Simulation summary

Calculations on LiBa3SrB3N6 (space group #166) with HSE06 hybrid DFT yield a reciprocal of the direction-averaged inverse hole effective mass of 0.755 m₀.